r2SCAN+rVV10 gives the band of the Si-O stretch of OH bonded to Si (the higher in wavenumber of 2 such; one mode per cell) at the reacting site after the step O-H* + O-Hf(OH)3* → (O)2Hf(OH)2* + H2O (earlier: HfCl4 binds at O-H and loses Cl as HCl, then H2O replaces the grafted group's Cl with OH, releasing HCl (three times)) on amorphous SiO2 with 4.1 OH per nm² (1.5 nm² cell) (remark: not checked against measurements; one small patch, and a learned potential made the glass; the product may have lower forms) an IR intensity per cell with the field normal to the surface of 46 km/mol.